Simulation summary

When HgAuPS4 (C2) is calculated with r2SCAN+D4, the magnetic moment is 0.00 μB per atom.
We ran r2SCAN+rVV10 on ZrTiCu (I4mm) and found that its magnetic moment is 0.00 μB per atom.
We ran HSE06 on Ba2AuSb (Fm-3m) and found that its magnetic moment is 0.00 μB per atom.
We ran r2SCAN on KLiHg2As2 (P-3m1) and found that its magnetic moment is 0.00 μB per atom.
When BaPdAg3 (I4mm) is calculated with r2SCAN, the magnetic moment is 0.00 μB per atom.
We ran r2SCAN on Th2Ag (I4/mcm) and found that its magnetic moment is 0.00 μB per atom.
When CoAl2 (Fm-3m) is calculated with PBEsol, the magnetic moment is 0.00 μB per atom.
We ran r2SCAN on Ca2Pd2H (P4/mmm) and found that its magnetic moment is 0.00 μB per atom.
We ran r2SCAN+D4 on SbCl5 (P63/mmc) and found that its magnetic moment is 0.00 μB per atom.
When Li4Cu3AlP4 (P-43m) is calculated with r2SCAN, the magnetic moment is 0.00 μB per atom.
We ran PBE on Zr3GaH (Pm-3m) and found that its magnetic moment is 0.00 μB per atom.
When CsCu3S2 (P-3m1) is calculated with r2SCAN, the magnetic moment is 0.00 μB per atom.